Computed values

With rev-vdW-DF2//r2SCAN+rVV10, we obtain for CF4 adsorbed on β-Si3N4(0001) with 6.0 NH2 and 6.0 NH per nm² (coverage 0.67 per nm², intact) (remark: not checked against measurements) an energy of adsorption, negative when adsorption is favorable of -0.14 eV.